According to HSE06, VCu2 [Cmcm] has a formation energy of 0.2 eV/atom.

At the PBEsol level, ordered Cd0.8Hg0.2S [I-4] shows a formation energy of -0.6 eV/atom.

At the PET-OMAD-S (machine-learned potential) level, Zr4C3P [Pm-3m] shows a formation energy of -0.9 eV/atom.

At the LDA level, CdZnIn4O8 [F-43m] (remark: doubtful: it includes the strain energy of another functional's geometry) shows a formation energy of -1.8 eV/atom.